formula  space group  case  theory  remark  result
CuAg2Pt3  P-3m1, no. 164  -  HSE12s  -  N(E) within ~0.2 eV of E_F 0.306 states/eV per atom; polycrystalline shear modulus in the Voigt-Reuss-Hill approximation 62.62 GPa; Young's modulus E in the Hill approximation 168.2 GPa; elastic stiffness coefficient c11 319.5 GPa; elastic stiffness coefficient c12 124.2 GPa; elastic stiffness coefficient c13 114.5 GPa
Ir3Nb  P6_3/mmc, no. 194  -  DFT-LDA  -  N(E) within ~0.4 eV of E_F 0.429 states/eV per atom
TiZrBe4  Immm, no. 71  -  DFT (PBEsol)  without LO-TO splitting  highest Γ-point phonon frequency 636 1/cm
Ag2RhTi  I4/mmm, no. 139  -  r2SCAN meta-GGA  -  N(E) within ~0.2 eV of E_F 0.418 states/eV per atom; average band velocity magnitude at E_F 4.057 10⁵ m/s
Cd2PbSe2S  Cm, no. 8  -  DFT-LDA  doubtful: it includes the strain energy of another functional's geometry  formation energy per atom -0.44 eV atom⁻¹
BiAgOTe  P4/nmm, no. 129  +2.25% shear, axes [001] and [110]  HSE06 hybrid DFT  -  theoretical E_gap 0.62 eV
Ti2HfGeO8  C2/m, no. 12  -  DFT (PBEsol)  -  Debye temperature (elastic) 646.1 K
GaBa3O5  I4/mcm, no. 140  -  MACE-MPA-0 (machine-learned potential)  -  V/N 18.1 Å3/atom